{"formula": "copper (Cu)", "sg": "Fm-3m, No. 225", "case": "F-F pair (F on Cu's site), supercell, N_sites = 108", "xc": "r2SCAN meta-GGA", "remark": "the two sharing one site, which wasn't tried, may be lower", "F-F distance (in the most stable configuration found) [Å]": 2.45}
{"formula": "Si(110) surface with each topmost Si atom capped by one hydrogen atom", "case": "reaction Si-H* + SiHCl3 → Si-Cl* + SiH2Cl2, lateral cell area: 1.25 nm²", "xc": "ωB97M-V//r2SCAN+rVV10 with a CCSD(T) cluster correction", "remark": "not checked against measurements", "reaction energy (from the separated reactants to the adsorbed products) [eV]": -0.33, "reaction energy (from the separated reactants to the separated products) [eV]": 0.01, "desorption energy of the gaseous product [eV]": 0.34}
{"formula": "amorphous Al2O3 film surface with an areal OH density of 7.2/nm²", "case": "reaction O-H* + AlMe2(OiPr) → O-AlMe2* + iPrOH (AlMe2(OiPr) = isopropoxodimethylaluminium) at a full inhibitor layer of acetic acid (bound by AcOH + OH* → C2H3O2* + H2O; 5.4 per nm²), less one molecule per cell,, lateral cell area: 1.11 nm²", "xc": "r2SCAN+rVV10", "remark": "not checked against measurements; one patch of a glass that a learned potential made; the reference layer relaxed to a lower form; the slab has a lower form", "transition-state energy (relative to the separated reactants) [eV]": 0.02, "activation barrier (from the adsorbed state) [eV]": 1.71, "shift of the transition-state energy by the inhibitor (inhibited less uninhibited surface, each at its best site) [eV]": 2.43, "reaction energy (from the separated reactants to the adsorbed products) [eV]": -0.78, "reaction energy (from the separated reactants to the separated products) [eV]": -0.58}
{"formula": "dissociative ionization of gaseous ZnCl2(CO) into ZnCl(CO) + Cl⁺ + 2 e⁻ by electron impact", "xc": "ωB97M-V//ωB97X-D3(BJ)", "remark": "not checked against measurements; a ligand is only loosely held, with no true bond", "thermochemical threshold energy at 0 K [eV]": 17.47}
{"formula": "the gas-phase reaction PhEt → cyclo[C(CH2)CHCHCHCHCH] + CH3", "case": "PhEt: ethylbenzene", "xc": "ωB97M-V//PBE0-D3(BJ)", "reaction enthalpy at 298 K [kJ/mol]": 328.0}
{"formula": "isolated neutral B–Rh atom pair", "case": "b = 0 trajectory on the lowest electronic state found, as a function of relative translational energy", "xc": "scalar-relativistic LDA", "remark": "not checked against measurements", "distance of closest approach (at 1 eV) [Å]": 1.218, "distance of closest approach (at 3 eV) [Å]": 1.184, "distance of closest approach (at 10 eV) [Å]": 1.099, "distance of closest approach (at 30 eV) [Å]": 0.965, "distance of closest approach (at 100 eV) [Å]": 0.776, "distance of closest approach (at 300 eV) [Å]": 0.579}
{"formula": "gas-phase reaction PhMe → cyclo[C(CH2)CHCHCHCHCH] + H", "xc": "rev-vdW-DF2//PBE0-D3(BJ)", "reaction enthalpy at 298 K [kJ/mol]": 367.2}
{"formula": "amorphous ZrF4", "case": "reaction Zr* + 4 F* + 4 SiCl4(g) → Zr vacancy + ZrCl4(g) + 4 SiFCl3(g) at a top Zr atom (originally bonded to 6 F), 1.39 nm² cell", "xc": "r2SCAN+rVV10", "remark": "this method missed its lab check on which materials etch; one site of one small amorphous model", "overall reaction energy per atom removed [eV]": 1.59}
{"formula": "bare Ru(0001)", "case": "trihydrido(trimethylamine)aluminium adsorbed on a full inhibitor layer of aniline (bound by aniline → C6H6N* + ½ H2; 1.9 per nm²), less one molecule per cell,, 1.57 nm² cell", "xc": "transition-state theory on optB88-vdW//r2SCAN+rVV10", "remark": "not checked against measurements; with estimated vibrations", "Arrhenius activation energy of molecular desorption (250 °C) [eV]": 3.53, "log10 of the rate constant of molecular desorption in s⁻¹ (150 °C)": -25.2, "log10 of the rate constant of molecular desorption in s⁻¹ (250 °C)": -17.1, "log10 of the rate constant of molecular desorption in s⁻¹ (350 °C)": -11.7}
{"formula": "AlN(10-10) slab with a single H adsorbed on every top-layer N and a single NH2 on every top-layer Al", "case": "band of the Al-N stretch of NH2 bonded to Al (mixed with the motion of the slab's own bonds; one mode per cell), lateral cell size 0.9 nm²", "xc": "rev-vdW-DF2", "remark": "not checked against measurements", "infrared intensity (per cell, field normal to the surface) [km/mol]": 84}
{"formula": "Ir(CH3NC(CH2)NCH3)(CO)2 adsorbed on Si-terminated IrSi(011) (axes b < a < c)", "xc": "rev-vdW-DF2", "net Bader charge on the adsorbate [e]": -1.38, "work function change on adsorption (one adsorbate per 1.57 nm²) [eV]": -0.27, "highest harmonic wavenumber of the adsorbate [cm-1]": 3073}
{"formula": "silicon(IV) oxide (SiO2)", "sg": "P3121, No. 152", "case": "alpha-quartz, compressed in the [10-10] direction with the remaining stresses relaxed to zero", "xc": "r2SCAN meta-GGA", "true compressive stress (at 12% compressive strain) [GPa]": 12.3, "true compressive stress (at 14% compressive strain) [GPa]": 15.1, "true compressive stress (at 16% compressive strain) [GPa]": 18.2, "true compressive stress (at 18% compressive strain) [GPa]": 21.4, "true compressive stress (at 20% compressive strain) [GPa]": 24.5, "true compressive stress (at 22% compressive strain) [GPa]": 26.4}
{"formula": "ZB gallium monoarsenide", "case": "Vac_As–Vac_Ga pair, charge 0, atom: Ga with 3 As at 2.39 to 2.40 Å, 3.0 Å from the defect", "xc": "PBEsol ΔSCF on r2SCAN geometries", "remark": "such values missed their lab check, which had only other elements; one k-point can split like atoms by about 0.3 eV; less sure, as charge may have moved towards the hole", "core-level Ga 2p binding-energy shift (relative to the perfect crystal) [eV]": 0.57}
{"formula": "first intermediate in the aqueous cleavage of the Si-Si bond of Si(SiH3)2(OH)-SiH3 (a cluster model of silicon) by water", "case": "4 further explicit waters, in pure water, associative path; at this point: adduct", "xc": "ωB97M-V/SMD//B3LYP-D4", "Si-Si Wiberg bond order (bond to the leaving group)": 0.92, "intrinsic atomic orbital charge on the central Si [e]": 0.74, "intrinsic atomic orbital charge on the leaving Si [e]": 0.30}
{"formula": "an isolated pair of neutral Cl and Hf atoms", "case": "lowest electronic state found, relative to the separate atoms", "xc": "scalar-relativistic LDA", "remark": "not checked against measurements", "interaction energy (0.7 Å apart) [eV]": 528.4, "interaction energy (0.8 Å apart) [eV]": 323.3, "interaction energy (0.9 Å apart) [eV]": 200.1}
{"formula": "ceria (ceric oxide)", "case": "point defect Cl_O, chemical potentials referenced to the elemental phases", "xc": "HSE06 hybrid DFT", "remark": "not checked against measurements", "formation energy with Fermi level in mid gap [eV]": 2.05, "most stable charge with Fermi level in mid gap [e]": 1, "formation energy with Fermi level at valence band top (charge +1) [eV]": 0.24}
{"formula": "F(ads) on Mo(110) predosed with O to 8.0 atoms per nm²", "case": "simulation cell of 1.12 nm² in the surface plane", "xc": "rev-vdW-DF2", "net Bader charge on the adsorbate [e]": -0.69, "work function change on adsorption [eV]": 0.16, "highest harmonic wavenumber of the adsorbate [cm-1]": 396}
{"formula": "tantalum(III) nitride (TaN)", "sg": "P-6m2, No. 187", "case": "WC structure, uniaxial tensile stress along [2-1-10] superimposed on a constant 4 GPa hydrostatic pressure, stress and strain measured from the pressurized state", "xc": "r2SCAN meta-GGA", "transverse strain (along [0001], at 1% tensile strain) [%]": -0.1, "transverse strain (along [0001], at 2.5% tensile strain) [%]": -0.3, "transverse strain (along [0001], at 5% tensile strain) [%]": -0.6, "transverse strain (along [0001], at 7.5% tensile strain) [%]": -0.9, "transverse strain (along [0001], at 10% tensile strain) [%]": -1.2, "transverse strain (along [0001], at 12.5% tensile strain) [%]": -1.4}
{"formula": "gas-phase dissociative electron attachment e⁻ + BH(NMe2)2 → BH(NMe2)⁻ + NMe2", "xc": "CCSD(T)//ωB97X-D3(BJ)", "remark": "not checked against measurements", "thermochemical threshold energy at 0 K [eV]": 4.86}
{"formula": "the reaction Rh(acac)(CO)2(g) + 3 N2H4(g) → Rh(s) + 4 CO(g) + 7/2 H2(g) + 3 N2(g) + 3 CH4(g)", "case": "acac: acetylacetonate", "xc": "RPBE//rev-vdW-DF2", "remark": "this method missed its lab check, putting depositions too far uphill", "electronic reaction energy [eV]": -0.74, "reaction free energy with each gas at 1 bar (200 °C) [eV]": -8.36, "reaction free energy with each gas at 1 bar (300 °C) [eV]": -9.64, "reaction free energy with each gas at 1 bar (400 °C) [eV]": -10.94}
{"formula": "regular Al-O bond near the interface of Al2O3 on As-terminated In0.5Ga0.5As(001)", "case": "1.0 Å into the amorphous Al2O3 from interface 1, the upper As-terminated (001) face of In0.5Ga0.5As against Al2O3, total charge 0, reaction: Al-O + H2 → Al-H + H-O", "xc": "r2SCAN meta-GGA", "remark": "one path at one site in one model; the bonds that change differ from those named; not checked against measurements", "energy of the initial state relative to the neutral site alone and H2 in the gas [eV]": 0.11, "energy of the transition state relative to the neutral site alone and H2 in the gas [eV]": 2.33, "energy of the final state relative to the neutral site alone and H2 in the gas [eV]": 2.05}
{"formula": "atomic F adlayer on Al/Ir-terminated IrAl(110)", "case": "simulation cell of 1.02 nm² in the surface plane", "xc": "RPBE//rev-vdW-DF2", "remark": "not checked against measurements; the surface itself rearranges; may be far too high, as forms that rebuild the surface were set aside", "mean formation energy per adsorbate (11.7 per nm², against F2(g)) [eV]": -3.09, "mean formation energy per adsorbate (13.7 per nm², against F2(g)) [eV]": -3.09}
{"formula": "β-Si3N4", "sg": "P63/m", "case": "Zr on Si's site, in its lowest form at each charge", "xc": "HSE06 hybrid DFT", "remark": "not checked against measurements", "relaxation volume (charge -1, Fermi level at the valence band top) [Å³]": 14.2, "relaxation volume (charge -1, Fermi level at the conduction band bottom) [Å³]": 12.0}
{"formula": "orthorhombic Pca2_1 ZrO2 with Gd and Ga on 3.12% and 3.12% of the cation sites and compensating V_O on 1.56% of the O sites", "case": "stress-free, one SQS (Zr30GdGaO63), homogeneous switching, polar layers become spacers and spacers become polar", "xc": "DFT (PBEsol)", "remark": "the same calculation in r2SCAN+rVV10 missed its lab check; real films switch at far lower fields", "intrinsic coercive field from the path's steepest slope (forward) [MV/cm]": 6.6, "intrinsic coercive field from the path's steepest slope (backward) [MV/cm]": 5.6}